Computed values

Zr26NbP27 (space group Fm-3m, #225) / DFT-r2SCAN / calculated density: 5.50 g cm⁻³ / signed distance to the hull of all other phases (positive above): 60 meV/atom / E_coh per atom: 6.03 eV per atom / density of states at the Fermi level: 0.41 per eV per atom
Sc3CoC4 (space group Immm) / DFT-r2SCAN / G: 132 GPa / E-modulus: 318 GPa
InAl3P4 (space group P-43m, #215), Cr(Al) center / r²SCAN, against HSE06's band edges / donor ionisation energy (E_C − E_D): 1.75 eV / acceptor ionization energy ΔE_A from the valence band edge: 1.55 eV / trap depth of the deepest defect level, relative to the nearest band edge: 0.85 eV / defect emission peak energy: 1.37 eV / classical capture barrier height in the configuration coordinate diagram: 2.61 eV
Bi2Ge3Te6 (space group R3m, #160) / HSE06 with spin-orbit coupling / computed bandgap energy: 0.00 eV; vs experiment: Bi2Ge3Te6 (R-3m): band gap = 0.24 eV (0 K)
Er2CuAl(111) (space group P4/mmm, #123) / r²SCAN+rVV10 / WF: 3.58 eV
LaCu3Ge (space group Cmcm) / r²SCAN+rVV10 / V/N: 17.4 Å^3/atom
KNbO3 (space group Amm2) / DFT-r2SCAN / magnetic moment: 0.00 μB per atom
Co16PtSi15 (space group Fm-3m, #225) / DFT-r2SCAN / G: 49 GPa / E-modulus: 138 GPa